First-principles data

r2SCAN+rVV10 gives FeTaSi (100) in Pnma, No. 62 (12.2 Å thick film) (remark: doubtful) a workfunction of 4.9 eV.

PBEsol gives PtGe2 (110) in Pnnm, No. 58 (4.2 Å thick film) a workfunction of 4.9 eV.